Q: What does r²SCAN give for a Si dangling bond (backed by two O and one Si) with added Br near the interface of SiO2 on Si(110) (1.4 Å deep in a-SiO2, measured from interface 1) (remark: one site in one model; the site was built around H, so may be tight; a lower structure may be missing; not checked against measurements)?
A: The E_bind of Br (isolated-atom reference, positive = stable against loss of the atom), same charge 0 with and without the atom is 3.34 eV, the E_bind (isolated Br atom reference, E_F = E_VBM(Si), > 0 if bound) is 3.05 eV, the energy gained on binding a free bromine atom when the Fermi level lies at silicon mid-gap is 3.34 eV and the E_b vs. free Br atom (E_F = E_C of Si, positive if bound) is 3.34 eV.